DFT results

K₂OsO₂BrCl₃ in Fmm2, no. 42 by MS0 -> formation energy from the elements -1.30 eV per atom
Mg₂H₂O₃ in P3̄m1, no. 164, -3% strain applied along the [112̄0] axis by r²SCAN+D3(BJ)-ATM -> ΔE vs. the undeformed cell 5.090 meV atom⁻¹, σ (uniaxial, tension positive) -6.642 GPa
Ga2SiS in I-42d by GAM (remark: doubtful) -> hole effective mass (harmonic mean over directions) 0.369 mₑ
Rb₂Li₂PtO₄ in C2/m, no. 12, same cell size and shape as K₂Li₂PtO₄ by r²SCAN -> lowest Γ-point phonon frequency excluding acoustic modes (imaginary reported as negative) 83.49 1/cm, ε∞ (isotropic average) 4.347, directionally averaged long-wavelength refractive index 2.085
Ru2Pt in I4/mmm by PBEsol -> ab-plane electron-phonon resistivity at 300 K 6.451 μΩ·cm, c-axis ρe-ph at 300 K 12.62 μΩ·cm, λ 0.395, electron mean free path (EMFP) at 300 K 7.751 nm
LiCu₃TiTe₄ in P4̄3m, no. 215, biaxially strained by +1.5% in the (111) plane by r²SCAN (remark: without LO-TO splitting) -> highest phonon wavenumber at q = 0 (without LO–TO splitting) 309 1/cm
Cs₃AuIBr in Imm2, no. 44 by PBEsol -> highest Γ-point phonon frequency of the simulation cell 84.63 1/cm, mixing enthalpy with respect to Immm Cs₃AuI₂ and Immm Cs₃AuBr₂ 3.764 meV atom⁻¹
Ti₆RuTe₂ in P6̄2m, no. 189 by WC -> calculated band gap 0.00 eV
Ge₅S₃Te₂ in C2/m, no. 12 by PBEsol -> formation energy from the elements -0.17 eV per atom
BaSrZn₂SiGa in P3m1, no. 156 by PBEsol (remark: doubtful: the average over energy may be far from the value at the Fermi level itself, and can even change the other way) -> electronic DOS in a window of about ±0.2 eV centered on the Fermi energy 0.600 states/eV per atom
CuBC₄N₄ in P4̄3m, no. 215, biaxially strained by -2.4% in the (001) plane by PBEsol -> lowest Γ-point phonon frequency excluding acoustic modes (imaginary reported as negative) 84.83 1/cm, ε∞ (isotropic average) 3.287, directionally averaged long-wavelength refractive index 1.813, optical birefringence (extraordinary minus ordinary) 0.050
Sr2LaNbO6 in Fm-3m by r²SCAN+D3(BJ)-ATM -> volume 15.8 Å³ per atom
Cd₃ZnSTe₃ in P3m1, no. 156 by LDA (remark: doubtful: it includes the strain energy of another functional's geometry) -> formation energy from the elements -0.38 eV per atom
Ga5As4Sb in I-4m2 by r²SCAN -> hole effective mass (harmonic mean over directions) 0.093 mₑ, Hill shear modulus 43.56 GPa, aggregate Young's modulus Y (VRH) 107.7 GPa, elastic stiffness constant C11 134.3 GPa, elastic stiffness constant C12 22.02 GPa
Cu2CdSiSe2Te2 in C2 by HISS+SOC -> calculated band gap 1.70 eV
GaAl₃N₄ in P4̄3m, no. 215, under 10 GPa by r²SCAN -> volume 10.2 Å³ per atom